Calculated properties

Al(CH3)2Cl2* dissociation into Al(CH3)Cl2* and CH3* on the Al/Ru-terminated RuAl(110) surface was studied in harmonic transition-state theory on rev-vdW-DF2 (remark: this method missed its lab check on barriers; a bond is so stretched that an adsorbate may be little more than its pieces; further bonds break past the saddle), where its log10(k1/s⁻¹), forward step, T = 200 °C equals 11.8, its log10(k1/s⁻¹), forward step, T = 300 °C equals 11.9 and its log10(k1/s⁻¹), forward step, T = 400 °C equals 11.9.
In migration by the vacancy mechanism in HfC in Fm-3m (on C's site, paired with a vacancy of C) was studied in r2SCAN meta-GGA (remark: not checked against measurements; activation energies built on it missed their lab check), where its migration energy for three-dimensional diffusion equals 3.72 eV and its maximum saddle-point energy of the dopant-moving jumps, with the lowest dopant–vacancy pair as zero equals 2.21 eV.
F on O's site next to a vacancy of O in hexagonal La2O3 in P-3m1 (charge -1, spin 1, on the O site with 6 La at a mean 2.73 Å and the O site with 4 La at a mean 2.39 Å, about Cs symmetry, nucleus: La with 6 O at 2.31 to 2.75 Å and 1 F at 2.93 Å, 3.71 Å from the atom with the most spin) was studied in r2SCAN on HSE06 geometries, where its spin density integrated over the atom's Voronoi cell equals 0.144 electrons.
Within rev-vdW-DF2, an ordered monolayer of the carboxylic acid C19H38O2 (R-COOH → RCOO* + ½ H2, R = octadecyl) on bare Cu(110) (4.46 molecules per nm², 2 per cell) (remark: not checked against measurements) is found to have a work function of the surface without the monolayer of 4.72 eV.
The reaction O(g) → O(surface) on H-terminated Ge(111) (one H per top Ge) with 7.2 O per nm² adsorbed (1.25 nm² cell) was studied in RPBE//r2SCAN+rVV10 (remark: r2SCAN+rVV10 missed its lab check on metals), where its avg. reaction energy, zero to current coverage equals -5.19 eV.
Within r2SCAN meta-GGA, Zn replacing Ti in anatase titania in I41/amd (net spin 2 μB at charge +2 and 1 μB at charge +1) (remark: the same atoms are lower as another defect; one charge would lose its carrier to a band; from an extrapolated curve; such barriers missed their lab check, and real ones can be far lower) is found to have a classical thermal barrier for electron capture from the 1D configuration-coordinate model, starting charge state +2 of 0.48 eV.
nickel disilicide in Fm-3m (fluorite-type structure, in tension along [110], other stresses relaxed) was studied in DFT (PBEsol) (remark: the same calculation in r2SCAN missed its lab check; in r2SCAN an instability sets in before the peak), where its theoretical tensile strength, taken at the first true-stress peak equals 21.9 GPa.
A C atom (bonded to H and 2 C; one of 5 alike) of intact adsorbed aniline on hydroxylated monoclinic ZrO2(-111), with 4.5 bridging OH per nm² (coverage 0.75 per nm²) was studied in r2SCAN ΔSCF on r2SCAN+rVV10 geometries (remark: not checked against measurements; a bond of the surface opens), where its C 1s XPS binding-energy shift w.r.t. C bonded to H and 2 C in gas-phase benzenamine, averaged over 5 such atoms equals -0.61 eV, its initial-state part of the C 1s shift (relative to C bonded to H and 2 C in gaseous aniline, a mean over 5 such atoms) equals 0.57 eV and its final-state (screening) part of the C 1s shift (relative to C bonded to H and 2 C in gaseous aniline, a mean over 5 such atoms) equals -1.18 eV.
the surface reaction cyclo[C(CH3)CH2CH2CH2CH2](ads) → cyclo[C(CH3)CH2CH2CH2CH](ads) + H(ads) on Ir(100) was studied in r2SCAN+rVV10//rev-vdW-DF2 (remark: not checked against measurements), where its reaction energy for separately adsorbed reactants and products equals -0.85 eV.
the intermediate in the aqueous cleavage of the Si-N bond of Si(CH2SiH3)(OH)2-NHSiH3 (a cluster model of SiCN) by HF2⁻ with NH4⁺ (3 further explicit waters, etchant at 1 mol/L, its parts already together, associative path; at this point: adduct) was studied in ωB97M-V/SMD//B3LYP-D4, where its Si-N Wiberg bond order (bond to the leaving group) equals 0.35, its central Si atomic charge (IAO) equals 1.80 e, its IAO charge on the leaving N equals -0.95 e and its WBI(Si–F, new bond) equals 0.51.
Within r2SCAN-D4//ωB97X-D3(BJ), the exchange reaction TaHF4(g) + SiH4(g) → TaH2F3(g) + SiH3F(g) (remark: not checked against measurements) is found to have an activation enthalpy ΔH‡ at 298 K for the singlet pathway from isolated reactants of 77.4 kJ/mol.
Within r2SCAN+rVV10, the reaction Si2H6(g) → SiH3* + SiH3* (dissociative adsorption; SiH3 goes to the Ga atom and SiH3 to the As atom) at two bonded surface atoms (bare Ga and bare As) on clean GaAs(110) (1.35 nm² cell) is found to have a length of the newly formed Si-Ga bond in the product of 2.40 angstrom and a length of the newly formed Si-As bond in the product of 2.34 angstrom.
Within r2SCAN meta-GGA, a defect pair of La replacing Hf and Sn replacing Hf in baddeleyite-type hafnium dioxide (charge -1) is found to have a net atomic charge from Bader analysis for one O atom 0.9 Å from the center of the defect of -1.30 e, a net atomic charge from Bader analysis for one O atom 2.2 Å from the center of the defect of -1.31 e, a net atomic charge from Bader analysis for one O atom 2.3 Å from the center of the defect of -1.30 e, a net atomic charge from Bader analysis for one O atom 2.6 Å from the center of the defect of -1.34 e, a net atomic charge from Bader analysis for one Hf atom 2.9 Å from the center of the defect of 2.63 e and a net atomic charge from Bader analysis for one Hf atom 3.1 Å from the center of the defect of 2.64 e.
Within rev-vdW-DF2, the band of the Si-O stretch of OH bonded to Si (mixed with the bend of OH bonded to Si; motion of the slab's own bonds; 6 modes per cell) at the reacting site before the step O-SiMe3* + Si2Cl6 → O-Si(SiCl3)Cl2* + SiMe3Cl (earlier: SiMe3(NMe2) binds at O-H and loses NMe2 as HNMe2; SiCl3 = trichlorosilyl) on α-cristobalite SiO2(101) with a single-silanol density of 4.9 nm⁻² (1.6 nm² cell) (remark: such values missed their lab check in r2SCAN+rVV10) is found to have an intensity-weighted centroid of the harmonic frequencies of 893 cm^-1.
one Cs atom on free-standing monolayer 1H-WS2 with O in place of one S of the upper face was studied in rev-vdW-DF2 on r2SCAN+rVV10 geometries (remark: not checked against measurements), where its top-to-bottom penetration barrier (Eb) from the as-landed adsorbed state equals 14.18 eV and its out-of-plane diffusion barrier across the sheet from the bottom side, from the landing site equals 13.69 eV.
Within r2SCAN+rVV10, an N atom (in a molecule with no bond to the surface; bonded to H and 2 Si) of intact adsorbed SiMe3(NHSiMe3) on bare MgO(100) (coverage 0.71 per nm²) is found to have a N–H bond length of 1.01 angstrom, a N–Si bond length of 1.74 angstrom and a vertical offset Δz from the highest non-H atom of the pre-adsorption surface of 4.8 angstrom.
Within HSE06 on r2SCAN geometries, a Zn atom (bonded to 4 O; 3.92 Å from the defect) at interstitial H (charge -1; as H on metal; nearest metals Zn at 1.7 Å, Zn at 1.8 Å, Zn at 2.2 Å, Zn at 2.7 Å and Zn at 2.7 Å) in amorphous In-Zn mixed oxide with a molar In-to-Zn ratio of 1:5 (remark: such values missed their lab check; a learned potential made the glass; usually not the lowest form at this charge) is found to have a zinc-67 quadrupolar coupling C_Q of 34.6 MHz.
an O vacancy near the interface of amorphous La2O3 on amorphous SiO2 (1.2 Å into the amorphous SiO2 from interface 1, total charge 0, reaction: Si-Si + H2 → Si-H + H-Si) was studied in r2SCAN + transition-state theory with a kT/h prefactor (remark: one path at one site in one model; may include a change elsewhere in the stack; not checked against measurements), where its lg(kf/s⁻¹), ZPE-corrected, at 125 °C equals -15.1, its lg(kf/s⁻¹), ZPE-corrected, at 400 °C equals -3.4, its log10 k_−1 (k_−1 in s⁻¹, reverse step, ZPE-corrected) at 125 °C equals -18.1 and its log10 k_−1 (k_−1 in s⁻¹, reverse step, ZPE-corrected) at 400 °C equals -5.2.
Within harmonic transition-state theory on rev-vdW-DF2, the reaction Ru(CH2CHCHCH2)(PhEt)* → Ru(CH2CHCHCH)(PhEt)* + H* on Ru(10-15) (PhEt: ethylbenzene) (remark: this method missed its lab check on barriers; an adsorbate's ring lies on the surface, and has nearly left its metal) is found to have a log₁₀(k_−1/s⁻¹), reverse step, per site with θ = 1 for each reacting adsorbate, T = 300 °C of -6.6.
Within a collision-limit estimate on r2SCAN-D4//PBE0-D3(BJ), the gas-phase reaction InMe2(CF3) → InMe(CF3) + Me (remark: not checked against measurements) is found to have a log10 k∞ (s⁻¹), upper bound, 200 °C of -8.4, a log10 k∞ (s⁻¹), upper bound, 300 °C of -3.7 and a log10 k∞ (s⁻¹), upper bound, 400 °C of -0.5.
Within r2SCAN meta-GGA, GaSb (F-43m) with S on 3.12% of the Sb sites (5.5×10²⁰ cm⁻³) (periodic array of neutral dopants, at the undoped r2SCAN+rVV10 lattice, no spin-orbit coupling) (remark: not checked against measurements; the sampled k-points may miss some valleys) is found to have a Fermi level position above the CBM (pristine host, same electron density, compensating jellium) of 0.539 eV.
Within r2SCAN on r2SCAN+rVV10 geometries, a surface Mo atom (bonded to 2 O and 10 Mo, and to O of the adsorbate; 1.1 Å below the adsorbate-free surface's top heavy atom) beside intact adsorbed MoOCl4 on Mo(110), with half a layer of O in threefold hollows (2×1) (coverage 0.89 per nm²) (remark: partly dissociated, with a bond stretched by over 18%; at best metastable, as a reacted form is lower) is found to have a Mo Bader charge (ground state) of 0.85 e and an atoms-in-molecules (AIM) charge on Mo with the core vacancy present and its charge counted of 0.39 e.
Within r2SCAN meta-GGA, ZB GaN containing 25% beryllium and 25% silicon (cation basis) (stress-free, one quasi-random Ga24Be12Si12N48 cell) (remark: not checked against measurements) is found to have a lattice parameter a of 4.290 angstrom.
(111) cleavage through a layer of substitutional Ir on Rh sites in metallic rhodium in Fm-3m (4.0 Ir per nm² or 1 per 4 primitive cells of the plane, neutral cell, cut between atomic planes 2.19 Å apart) was studied in r2SCAN+rVV10 on r2SCAN geometries (remark: not checked against measurements), where its W_sep(with Ir) − W_sep(pure) per Ir atom for rigid cleavage equals 0.17 eV, its critical stress σc for rigid cleavage, estimated at the r²SCAN peak-stress opening equals 38.5 GPa and its relative change in maximum cleavage stress with respect to the pristine crystal, estimated at the separation where the r²SCAN traction peaks equals 3.7 %.
Within LDA on r2SCAN+rVV10 geometries, a free-standing (101) film of 6 cation layers cut from anatase (I41/amd) TiO2 (2×1 cell, bare, doped with 1 Ba for Ti and 1 O vacancy per 39 Å² cell, dopants in the middle layers) (remark: not checked against measurements) is found to have a solution energy (taking up rock-salt BaO and giving off rutile TiO2) of 0.961 eV per Ba and a magnitude of the dopant-induced change in the vacuum potential step across the slab of 0.38 eV.
Within HISS, Hg replacing Ga in zinc-blende gallium(III) phosphide (net spin 1 μB at charge 0 and 0 μB at charge -1) (remark: from an extrapolated curve; such values missed their lab check) is found to have a reorganisation energy λ for q = 0, starting at the q = -1 equilibrium geometry of 0.11 eV and a dimensionless Huang–Rhys coupling constant S for the defect relaxing in charge state 0 from its charge -1 geometry of 7.6.
interstitial Si near the interface of Si4O5N2 on Si(001) (1.2 Å into the Si from interface 1, bonded to 1 N + 1 O + 1 Si at charge +2, bonded to 1 N + 3 Si at charge 0) was studied in HSE06 hybrid DFT (remark: one site in one model), where its net spin magnetic moment in charge state +1 equals 1 μ_B, its minimum bond length at the Si atom (Si–N bond), charge state +1 equals 1.745 angstrom, its IAO atomic charge of Si for the defect in charge state +1 equals 0.38 e and its maximum on-site spin moment from Hirshfeld partitioning, on Si, charge state +1 equals 0.24 μ_B.
An ordered monolayer of the carboxylic acid C12H25NO2 (R-COOH → RCOO* + ½ H2, R = 11-aminoundecyl) on clean Pt(111) single-crystal surface (4.28 molecules per nm², 2 per cell) was studied in r2SCAN+rVV10 on rev-vdW-DF2 geometries (remark: not checked against measurements), where its monolayer formation energy per molecule from the uncoated substrate and the vapor (negative values favorable) equals -1.37 eV and its work function of the surface without the monolayer equals 5.83 eV.
An O atom (bonded to 2 In, 1 Ga and 1 Zn; to 2 In and 1 Ga without the defect; 3.47 Å from the defect) at an O vacancy holding two H (charge +2; as one H on metal and a hydroxyl; the missing O was bonded to 2 In, 1 Ga and 1 Zn; nearest metals Zn at 1.8 Å, Ga at 1.9 Å, In at 2.8 Å, In at 2.8 Å and In at 3.2 Å) in amorphous In-Ga-Zn oxide (In:Ga:Zn = 3:2:1) was studied in LAK on r2SCAN geometries (remark: such values missed their lab check; a learned potential made the glass), where its ¹⁷O QCC (C_Q) equals 2.89 MHz.
Within r2SCAN+rVV10, the reaction Al(CH3)3(g) → Al(CH3)2* + CH3* (dissociative adsorption) at neighbouring atoms of two dimers in one row (bare Si and bare Si) on otherwise H-covered Si(001)-2×1 (2.36 nm² cell) is found to have a ZPE correction to the reaction energy, separated reactants → product of 0.06 eV.
A Cl interstitial in dipalladium silicide in P-62m (most stable site, Cl next to 9 Pd and 2 Si, host Si displaced off the lattice sites, Cl taken from Cl2 gas) was studied in PBEsol on rescaled r2SCAN geometries (remark: not checked against measurements), where its E_sol (no ZPE) equals 2.52 eV and its impurity solution energy after r2SCAN zero-point correction equals 2.54 eV.
Within HSE06-D3(BJ)//r2SCAN+rVV10, the reaction SiH3(g) + H* → SiH4(g) (abstraction by a radical) at a surface C atom on H-covered diamond(111) (0.88 nm² cell) (remark: not checked against measurements) is found to have an adsorption energy prior to reaction, negative for binding of -0.23 eV, an overall reaction energy, from separated reactants to separated products of 0.47 eV, a ΔE_rxn from the separated reactants to the adsorbed products, prior to desorption of 0.27 eV and an energy needed to release the adsorbed product into the gas phase of 0.20 eV.